DFT results

MgRu<sub>2</sub>O<sub>6</sub> (space group P4<sub>2</sub>/mnm) by HSE06 → maximum on-site magnetic moment 1.47 μB, saturation magnetisation μ_0M_s 0.00 T, lowest energy among non-FM spin configurations, referenced to FM -223 meV per magnetic atom
HfNb<sub>2</sub>Fe<sub>6</sub>Sn<sub>3</sub> (space group Immm) by r²SCAN → maximum on-site magnetic moment 2.14 μB, saturation magnetisation μ_0M_s 0.00 T, modulus of the electron spin polarization P(E<sub>F</sub>) 0.00 %, lowest energy among non-FM spin configurations, referenced to FM -150 meV per magnetic atom
BiOsO4 (space group P21/c) by HSE06 → maximum on-site magnetic moment 1.09 μB, saturation magnetisation μ_0M_s 0.00 T
MnCoGe<sub>2</sub> (space group Pmmm) by r²SCAN (remark: the magnetic order is undecided) → maximum on-site magnetic moment 3.01 μB, saturation magnetisation μ_0M_s 0.29 T, modulus of the electron spin polarization P(E<sub>F</sub>) 10 %, lowest energy among non-FM spin configurations, referenced to FM -2 meV per magnetic atom
Ge2IrO6 (space group P-3m1) by r²SCAN (remark: the magnetic order is undecided) → maximum on-site magnetic moment 0.50 μB, saturation magnetisation μ_0M_s 0.11 T, modulus of the electron spin polarization P(E<sub>F</sub>) 100 %, lowest energy among non-FM spin configurations, referenced to FM 0.0 meV per magnetic atom
YMn3O5 (space group R3m) by r²SCAN → maximum on-site magnetic moment 3.93 μB, saturation magnetisation μ_0M_s 0.00 T
Mn4Fe5 (space group I4/mmm) by r²SCAN → maximum on-site magnetic moment 3.53 μB, saturation magnetisation μ_0M_s 0.30 T, modulus of the electron spin polarization P(E<sub>F</sub>) 26 %, lowest energy among non-FM spin configurations, referenced to FM -57 meV per magnetic atom
Er<sub>2</sub>FeNiC<sub>2</sub> (space group P4<sub>2</sub>/mmc) by r²SCAN (remark: 4f moments left out) → maximum on-site magnetic moment 1.80 μB, saturation magnetisation μ_0M_s 0.00 T, modulus of the electron spin polarization P(E<sub>F</sub>) 0.00 %, lowest energy among non-FM spin configurations, referenced to FM -40 meV per magnetic atom
LiSr<sub>3</sub>Ni<sub>2</sub>N<sub>3</sub> (space group Cccm) by r²SCAN → maximum on-site magnetic moment 0.68 μB, saturation magnetisation μ_0M_s 0.00 T, lowest energy among non-FM spin configurations, referenced to FM -1 meV per magnetic atom
La3B2 (space group P21/m) by r²SCAN → maximum on-site magnetic moment 0.06 μB, saturation magnetisation μ_0M_s 0.00 T, modulus of the electron spin polarization P(E<sub>F</sub>) 0.00 %
MgMn4Ge3 (space group P4/nmm) by r²SCAN (remark: the magnetic order is undecided) → maximum on-site magnetic moment 4.00 μB, saturation magnetisation μ_0M_s 0.18 T, modulus of the electron spin polarization P(E<sub>F</sub>) 4 %, lowest energy among non-FM spin configurations, referenced to FM -55 meV per magnetic atom
Co<sub>6</sub>PdPt (space group P-6m2) by r²SCAN → maximum on-site magnetic moment 2.05 μB, saturation magnetisation μ_0M_s 1.46 T, modulus of the electron spin polarization P(E<sub>F</sub>) 38 %, lowest energy among non-FM spin configurations, referenced to FM 97 meV per magnetic atom
Li6Mn2ON2S (space group R3m) by r²SCAN → maximum on-site magnetic moment 3.48 μB, saturation magnetisation μ_0M_s 0.00 T, lowest energy among non-FM spin configurations, referenced to FM -606 meV per magnetic atom
Ba<sub>3</sub>Mn<sub>4</sub>Zn<sub>4</sub>As<sub>4</sub>Te<sub>5</sub> (space group P-4m2) by r²SCAN → maximum on-site magnetic moment 3.98 μB, saturation magnetisation μ_0M_s 0.00 T, lowest energy among non-FM spin configurations, referenced to FM -422 meV per magnetic atom
Sr3Sc3Sb4 (space group P21/m) by r²SCAN (remark: the magnetic order is undecided) → maximum on-site magnetic moment 0.38 μB, saturation magnetisation μ_0M_s 0.04 T, modulus of the electron spin polarization P(E<sub>F</sub>) 77 %, lowest energy among non-FM spin configurations, referenced to FM 1 meV per magnetic atom
Li<sub>2</sub>AgF<sub>6</sub> (space group P4<sub>2</sub>/mnm) by r²SCAN → maximum on-site magnetic moment 0.39 μB, saturation magnetisation μ_0M_s 0.00 T, lowest energy among non-FM spin configurations, referenced to FM -26 meV per magnetic atom